Q: What does RPBE on rescaled rev-vdW-DF2 geometries give for Ga in place of one Ti atom 2.2 Å below the Ti(0001) surface (remark: the same calculation in rev-vdW-DF2 missed its lab check on pure metals; magnetic, but relaxed without spin)?
A: The substitution energy (Ga taken from gaseous GaH3 minus 3/2 H2, Ti returned to solid Ti) is -2.03 eV and the segregation energy (from the like site 4.5 Å deep, negative if this site is favored) is 0.20 eV.

Q: What does LAK with a full core hole on r²SCAN geometries give for an O atom (of a hydroxyl; neighbours Zn at 2.01 Å (which has 5 O), Zn at 2.01 Å (4 O), Zn at 2.02 Å (4 O); H at 0.971 Å; 0.97 Å from the defect) at interstitial H (charge +1; as a hydroxyl; nearest metals Zn at 2.2 Å, Zn at 2.4 Å, Zn at 2.4 Å, Zn at 2.5 Å and Zn at 3.2 Å) in a-In–Ga–Zn–O with cation ratio In:Ga:Zn = 2:1:3 (remark: such values missed their lab check; a learned potential made the glass; includes a lasting rearrangement of the glass)?
A: The shift of the onset of the O K-edge absorption (relative to the same atom without the defect) is 1.67 eV and the shift of the centroid of the O K-edge absorption (relative to the same atom without the defect) is 0.84 eV.

Q: What does PBEsol ΔSCF on r²SCAN+rVV10 geometries give for a Zr atom (in C2H6NZr; bonded to N, and to 4 O of the surface) of the adsorbed product of the step O-H* + (O)2Zr(NMe2)2* → (O)3Zr(NMe2)* + HNMe2 (earlier: Zr(NMe2)4 binds at O-H and loses NMe2 as HNMe2, then the grafted group loses NMe2 as HNMe2 to another O-H) on hydroxylated m-ZrO2(-111) at a bridging OH coverage of 4.5 nm⁻² (surface coverage 0.75 nm⁻²) (remark: its lab check passed, but had no case like this; the product may have lower forms; less sure for a transition metal in a compound)?
A: The core-level Zr 3d5/2 binding-energy shift (relative to the substrate's own line) is -1.05 eV.

Q: What does HSE06 on r²SCAN+rVV10 geometries give for ZnS, layered hexagonal, buckling suppressed by constraint, Cd dopant on 33.3% of cation sites (zero stress, one Zn32Cd16S48 special quasirandom structure (SQS)) (remark: not checked against measurements)?
A: The highest filled level relative to the wurtzite phase's (aligned at the anions) is -0.04 eV and the lowest empty level relative to the wurtzite phase's (aligned at the anions) is -0.43 eV.

Q: What does optB88-vdW//rev-vdW-DF2 give for the reaction Co(acac)* → Co(CH3C(O)CC(CH3)O)* + H* on Co/Si-terminated CoSi2(110) (acac: acetylacetonate) (remark: the same calculation in rev-vdW-DF2 missed its lab check; the surface itself rearranges; DFT didn't follow the whole path)?
A: The activation barrier from the adsorbed reactant is 0.70 eV.

Q: What does r²SCAN+rVV10 give for vacancy-compensated HfO2:Y (space group P42/nmc, 12.5 at.% Y on a cation basis, 3.12% of O sites empty, dopants successively filling neighboring cation planes ⊥ b of the polar phase) (Hf28Y4O62 periodic cell, no epitaxial constraint, relaxed lattice) (remark: the tetragonal cell is distorted, and is tetragonal only on average)?
A: The mean Bader charge of Y is 2.25 e, the mean Bader charge of Hf is 2.73 e and the mean Bader charge of O is -1.38 e.

Task: estimate the r²SCAN result for (111) cleavage through a layer of interstitial B in Al (Fm-3m) (B in the uncleaved crystal, B areal density 3.63 nm⁻², i.e. 1 per 4 primitive 2D cells, uncharged cell, interlayer spacing 2.30 Å at the cut) (remark: estimated from the stress that remains).
Answer: expansion normal to the sheet 0.32 Å

Task: estimate the HSE result for the Ni-In pair (Ni_i–In_Si) in c-Si (charge 0, spin 1/2, about Cs symmetry, nucleus: Si with 4 Si at 2.34 to 2.36 Å, 4.51 Å from the atom with the most spin, mean of 2 alike) (remark: rough, as it's sensitive to the k-mesh; the isotropic part lacks core polarization).
Answer: isotropic ²⁹Si hyperfine coupling a -6.59 MHz and axial ²⁹Si hyperfine coupling b (A∥ = a + 2b) -1.82 MHz

Q: What does ωB97M-V/C-PCM//B3LYP-D4 give for the aqueous cleavage of the Si-N bond of Si(NH2)2(OH)-NHSiH3 (a cluster model of silicon nitride) by F⁻ (no further explicit waters, etchant at 1 mol/L, associative path) (remark: this method missed its lab check; the change with temperature is unreliable; with so few waters the barrier may be far off; ωB97M-V's Si-N barriers are far below those from measured etch rates)?
A: The log10 of the Eyring rate per bond in s⁻¹ (80 °C, 1 mol/L of etchant) is 2.3.

Q: What does LAK on r²SCAN geometries give for an In atom (bonded to 6 O at 2.08 to 2.25 Å) in a-InGaO (In:Ga = 1:2) (sample 7, generated by quenching, no defect introduced) (remark: such values missed their lab check, which had only other elements; a learned potential made the glass; the sign means little, as η is near 1)?
A: The quadrupole coupling C_Q of ¹¹⁵In is -230 MHz.

Q: What does HSE give for the vacancy-Sc pair (v_N–Sc_Ga) in wurtzite GaN (P63mc) (charge +2, spin 1/2, about Cs symmetry, nucleus: Ga with 4 N at 1.92 to 2.00 Å, 6.04 Å from the atom with the most spin, mean of 2 alike) (remark: rough, as it's sensitive to the k-mesh; the isotropic part lacks core polarization)?
A: The principal ⁶⁹Ga hyperfine value (smallest in size) is 11.7 MHz, the principal ⁶⁹Ga hyperfine value (middle in size) is 11.8 MHz and the principal ⁶⁹Ga hyperfine value (largest in size) is 16.0 MHz.

Q: What does HSE06 ΔSCF on r²SCAN+rVV10 geometries give for a surface Ti atom (bonded to 5 O, and to O of the adsorbate; 1.5 Å below the adsorbate-free surface's top heavy atom) beside the adsorbed product of the step O-Ti(OMe)3* + H2O → O-Ti(OH)(OMe)2* + MeOH (earlier: Ti(OMe)4 monomer binds at O-H and loses OMe as MeOH) on hydroxylated anatase TiO2(001) at a terminal OH coverage of 4.7 nm⁻² (surface coverage 0.78 nm⁻²) (remark: its lab check passed, but had no case like this; the real surface's full reconstruction is left out; its calibration, in a metal, may not carry over; the product may have lower forms; less sure for a transition metal in a compound)?
A: The core-level Ti 2p3/2 binding energy (from the vacuum level of the adsorbate-free surface, calibrated to one measured line) is 463.76 eV.

Task: estimate the HSE06 ΔSCF on r²SCAN+rVV10 geometries result for a C atom (in C9H17HfN2; bonded to H, 2 C and Hf; one of 5 alike) of the adsorbed product of the step O-H* + HfCp(NMe2)3 → O-Hf(C5H5)(NMe2)2* + HNMe2 on α-cristobalite SiO2(101) with 4.9 single silanols per nm² (coverage 0.61 per nm²) (remark: not checked against measurements; the product may have lower forms).
Answer: core-level C 1s binding-energy shift (relative to C bonded to H, 2 C and Hf in gaseous HfCp(NMe2)3) 0.33 eV

Q: What does HSE give for the H-S pair (H_i–S_Ge) in diamond-cubic Ge (global-minimum configuration found for each charge state)?
A: The relaxation volume (charge +1, Fermi level at the valence band top) is 10.5 Å³, the relaxation volume (charge +1, Fermi level at the conduction band bottom) is 18.7 Å³, the slope of the formation energy with tensile biaxial strain in the (001) plane (charge +1, Fermi level at the valence band top) is -62 meV/%, the slope of the formation energy with tensile strain under uniaxial stress along [110] (charge +1, Fermi level at the valence band top, minimum over orientations) is -74 meV/% and the slope of the formation energy with tensile strain under uniaxial stress along [110] (charge +1, Fermi level at the valence band top, maximum over orientations) is 13 meV/%.

Task: estimate the rev-vdW-DF2 result for N(CH3)2-precovered Mo(110) (2.7 N(CH3)2 per nm²) with adsorbed OH (supercell area of 1.12 nm²).
Answer: shortest bond from adsorbate O to surface Mo 2.15 Å and O-H bond length within the adsorbate 0.97 Å

Task: estimate the ωB97M-V//ωB97X-D3(BJ) result for the gas-phase dissociation Nb(O)H(OiPr)2⁺ (rearranged) → NbO(OiPr)2⁺ + H (remark: not checked against measurements).
Answer: dissociation energy at 0 K 3.05 eV

Task: estimate the RPBE//rev-vdW-DF2 result for Zn(C2H5)2 adsorbed on Ir(111) precovered with 3.1 acac per nm² (1.61 nm² cell, acac: acetylacetonate) (remark: the layer has a lower arrangement that the search missed; the search may have missed a lower arrangement of the layer; a rough estimate, and no saddle).
Answer: energy to press the molecule through the layer, relative to the gas 0.81 eV

Task: estimate the r²SCAN+rVV10 result for MoF6 adsorbed at the bare (10-10) facet of AlN (molecular adsorption, coverage 1.08 nm⁻²) (remark: the program warned about an electronic state; the gap nearly closes, so it's sensitive to the cell and method; at best metastable, as a reacted form is lower in r2SCAN+rVV10).
Answer: net Bader charge on the adsorbate -1.01 e, vacuum level shift on adsorption 0.52 eV and magnitude of the adsorbate's Hirshfeld spin moment 1.03 μB

Q: What does r²SCAN+rVV10 give for a single Co adatom on Cu(111) with Ga in a quarter of its top layer (remark: not checked against measurements; the added element's arrangement is assumed)?
A: The hopping diffusion barrier in the easiest direction is 0.200 eV.

Q: What does transition-state theory on HSE06-D3(BJ)//r²SCAN+rVV10 give for the etch step (*N)2SiCl2 + HF(g) → (*N)SiCl2F + *NH (HF breaking the Si-N back bond; once the site has reacted with 1 HCl; the site also has a dative bond to *NH2) on β-Si3N4(0001) slab covered with 6.0 Cl/nm² and 6.0 NH/nm² (cell area 1.50 nm²) (remark: r2SCAN+rVV10 missed its lab check on barriers; a barrierless path may exist; includes the relief of any strain from the step before)?
A: The log10 of the rate of crossing the barrier in s⁻¹ (from the gas at 1 Torr, per free site, 25 °C) is -8.7, the log10 of the rate of crossing the barrier in s⁻¹ (from the gas at 1 Torr, per free site, 250 °C) is -4.1 and the log10 of the rate of crossing the barrier in s⁻¹ (from the gas at 1 Torr, per free site, 600 °C) is -1.5.

Task: estimate the r²SCAN on HSE06 geometries result for the Sn-Mg pair (Sn_In–Mg_In) in bixbyite In2O3 (charge +1, spin 1/2, on the In site with 6 O at a mean 2.18 Å and the In site with 6 O at a mean 2.19 Å, about C1 symmetry, nucleus: In with 5 O at 2.09 to 2.19 Å, 2.6 Å from the atom with the most spin) (remark: the isotropic part lacks core polarization).
Answer: isotropic ¹¹⁵In hyperfine coupling a -177 MHz and axial ¹¹⁵In hyperfine coupling b (A∥ = a + 2b) 0.82 MHz

Task: estimate the PBE0-D3(BJ)/SMD//B3LYP-D4 result for the aqueous transformation of the reactants H2O2 and Ga(OH)2(NHGaF2(H2O))(H2O) into the products GaF2(OOH)(H2O) and Ga(OH)2(NH2)(H2O) (1 M undissociated species in pure water, implicit solvent only) (remark: checked against only a few measurements).
Answer: Gibbs energy of reaction at 25 °C 20.4 kJ/mol

Task: estimate the HSE06 on r²SCAN geometries result for an O atom (bonded to 1 Ga and 3 Zn; 3.77 Å from the defect) at an O vacancy (charge +2; the missing O was bonded to 1 Ga and 2 Zn; nearest metals Zn at 2.1 Å, Zn at 2.1 Å, Ga at 2.5 Å, Zn at 2.9 Å and Zn at 3.3 Å) in a-GaZnO (Ga:Zn = 1:2) (remark: such values missed their lab check; a learned potential made the glass; includes a lasting rearrangement of the glass).
Answer: quadrupole coupling C_Q of ¹⁷O -2.91 MHz

Task: estimate the r²SCAN+rVV10 on rev-vdW-DF2 geometries result for an ordered monolayer of the amine C4H11N (R-NH2 → RNH2*, R = butyl) on bare TiC(100) surface (remark: this kind of calculation missed its lab check).
Answer: packing density with the lowest energy per molecule (out of 3.57, 4.29 and 5.36) 3.57 molecules/nm²